melt-quenched amorphous 82.1SiO2·15.4TiO2·2.6Al2O3 by r²SCAN+rVV10 (remark: a learned potential made the glass) -> mass density (ρ) 2.374 g/cc, E-modulus 63.8 GPa, average coordination number of the cations 4.05, average nearest-neighbor bond length 1.660 Å, ΔE_form -3.01 eV atom⁻¹
amorphous Ge18Te49Se33 by r²SCAN with HSE06's shift (remark: a learned potential made the glass; this method failed a lab check: Tauc gap, between like materials) -> calculated optical band gap (Tauc) 0.895 eV
melt-quenched amorphous Hf0.35Zr0.29Al0.2Si0.16O0.95N0.633 by r²SCAN with HSE06's shift (remark: a learned potential made the glass) -> calculated optical band gap (Tauc) 3.46 eV, n(633 nm) 2.259
melt-quenched amorphous Si37C18N23H22 (mass density 2.728 g cm⁻³) by r2SCAN (remark: a learned potential made the glass) -> total dielectric constant (electronic + ionic) 8.65
melt-quenched amorphous Si0.92Al0.08O1.084N0.584 by r²SCAN+rVV10 (remark: a learned potential made the glass) -> mass density (ρ) 2.622 g/cc, E-modulus 129 GPa, average coordination number of the cations 3.98, average nearest-neighbor bond length 1.685 Å, ΔE_form -2.20 eV atom⁻¹
melt-quenched amorphous 45.8La2O3·26SiO2·21.4HfO2·6.9Al2O3 by r²SCAN with HSE06's shift (remark: a learned potential made the glass) -> calculated optical band gap (Tauc) 5.52 eV, n(633 nm) 1.954
amorphous Si68Al14Ge12La6 oxide by r2SCAN (remark: a learned potential made the glass) -> total dielectric constant (electronic + ionic) 5.35
amorphous Hf66Zr19Lu15 oxide by r²SCAN with HSE06's shift (remark: a learned potential made the glass) -> calculated optical band gap (Tauc) 5.30 eV, n(633 nm) 2.112
melt-quenched amorphous 32.3Al2O3·46.2HfO2·21.5Lu2O3 by r²SCAN with HSE06's shift (remark: a learned potential made the glass) -> calculated optical band gap (Tauc) 5.69 eV, n(633 nm) 1.894
amorphous Si58Al42 oxynitride with 34% N by r²SCAN+rVV10 (remark: a learned potential made the glass) -> mass density (ρ) 2.925 g/cc, E-modulus 152 GPa, average coordination number of the cations 4.14, average nearest-neighbor bond length 1.749 Å, ΔE_form -2.33 eV atom⁻¹
melt-quenched amorphous C85H15 (mass density 2.717 g cm⁻³) by r²SCAN+rVV10 (remark: a learned potential made the glass) -> E-modulus 494 GPa, CN_avg 3.51, average nearest-neighbor bond length 1.495 Å, ΔE_form 0.483 eV atom⁻¹, calculated pressure 12 GPa
amorphous Hf72Lu28 oxynitride with 15% N by r²SCAN with HSE06's shift (remark: a learned potential made the glass) -> calculated optical band gap (Tauc) 4.20 eV, n(633 nm) 2.173
melt-quenched amorphous 54.3In2O3·36.2Ga2O3·9.5SiO2 by r²SCAN+rVV10 (remark: a learned potential made the glass) -> mass density (ρ) 6.082 g/cc, E-modulus 104 GPa, average coordination number of the cations 5.14, average nearest-neighbor bond length 2.048 Å, ΔE_form -1.94 eV atom⁻¹
melt-quenched amorphous Ga7Ge22Sb22Te49 by r2SCAN (remark: a learned potential made the glass) -> total dielectric constant (electronic + ionic) 34.1
amorphous Si95Ca5 oxynitride with 73% N by r²SCAN+rVV10 (remark: a learned potential made the glass) -> mass density (ρ) 2.906 g/cc, E-modulus 195 GPa, average coordination number of the cations 4.15, average nearest-neighbor bond length 1.785 Å, ΔE_form -1.53 eV atom⁻¹
melt-quenched amorphous Ge24Te76 by r²SCAN+D3 (remark: a learned potential made the glass) -> energy of formation per atom 0.0637 eV atom⁻¹
a-Fe62Co21B17 by r2SCAN (remark: a learned potential made the glass) -> mass density (ρ) 7.639 g/cc, CN_avg 12.3, average nearest-neighbor bond length 2.479 Å, ΔE_form 0.0240 eV atom⁻¹
amorphous Al66Mg29B5 oxynitride with 8% N by r²SCAN+rVV10 (remark: a learned potential made the glass) -> mass density (ρ) 2.988 g/cc, E-modulus 135 GPa, average coordination number of the cations 4.39, average nearest-neighbor bond length 1.860 Å, ΔE_form -2.95 eV atom⁻¹
melt-quenched amorphous Ge8Sb40Se52 by r²SCAN+rVV10 (remark: a learned potential made the glass) -> mass density (ρ) 5.182 g/cc, E-modulus 21.0 GPa, CN_avg 2.66, average nearest-neighbor bond length 2.634 Å, ΔE_form -0.138 eV atom⁻¹
melt-quenched amorphous Ge16Si13As29Te42 by r2SCAN (remark: a learned potential made the glass) -> total dielectric constant (electronic + ionic) 15.9
amorphous Zr55Si38Al7 oxide by r2SCAN (remark: a learned potential made the glass) -> total dielectric constant (electronic + ionic) 12.4
amorphous Ge21Se66Te13 by r2SCAN (remark: a learned potential made the glass) -> total dielectric constant (electronic + ionic) 9.66
melt-quenched amorphous 42.7HfO2·35.4ZrO2·12.2Al2O3·9.8Y2O3 by r2SCAN (remark: a learned potential made the glass) -> total dielectric constant (electronic + ionic) 17.6
melt-quenched amorphous As47Sb11.5Se41.5 by a learned potential -> mass density (ρ) 4.568 g/cc, atomic density (N) 33.55 atoms/nm³, ⟨CN⟩ 2.617
melt-quenched amorphous 51HfO2·27TiO2·22ZrO2 by r²SCAN+rVV10 (remark: a learned potential made the glass) -> mass density (ρ) 7.177 g/cc, E-modulus 137 GPa, average coordination number of the cations 6.30, average nearest-neighbor bond length 2.076 Å, ΔE_form -3.59 eV atom⁻¹
melt-quenched amorphous 55.7ZrO2·13.9La2O3·12.7Al2O3·17.7HfO2 by r2SCAN (remark: a learned potential made the glass) -> total dielectric constant (electronic + ionic) 19.2
melt-quenched amorphous 51.5Nb2O5·48.5TiO2 by r²SCAN with HSE06's shift (remark: a learned potential made the glass) -> calculated optical band gap (Tauc) 4.10 eV, n(633 nm) 2.241
amorphous Al44Hf24Si21Y11 oxynitride with 30% N by r²SCAN+rVV10 (remark: a learned potential made the glass) -> mass density (ρ) 5.215 g/cc, E-modulus 148 GPa, average coordination number of the cations 4.92, average nearest-neighbor bond length 1.970 Å, ΔE_form -2.73 eV atom⁻¹
melt-quenched amorphous Ge49Te11Se22S18 by r²SCAN with HSE06's shift (remark: a learned potential made the glass; this method failed a lab check: Tauc gap, between like materials) -> calculated optical band gap (Tauc) 0.856 eV
melt-quenched amorphous Si0.55B0.32La0.13O1.121N0.436 by r2SCAN (remark: a learned potential made the glass) -> total dielectric constant (electronic + ionic) 7.35
amorphous Ge26As18Se56 by r²SCAN with HSE06's shift (remark: a learned potential made the glass) -> n(1550 nm) 2.703
melt-quenched amorphous 62.6In2O3·37.4SiO2 by r2SCAN (remark: a learned potential made the glass) -> total dielectric constant (electronic + ionic) 13.5